First-principles data

Within optB88-vdW, HfZr₂SnO₈ [P1̄] (remark: doubtful: it includes the strain energy of another functional's geometry) is found to have a ΔE_mix vs. C2/m HfZr₃O₈ and C2/m HfSn₃O₈ of 12.31 meV per atom.
HfZrSn₂O₈ [P1̄] was studied in optB88-vdW (remark: doubtful: it includes the strain energy of another functional's geometry), where its ΔE_mix vs. C2/m HfZr₃O₈ and C2/m HfSn₃O₈ equals 20.36 meV per atom.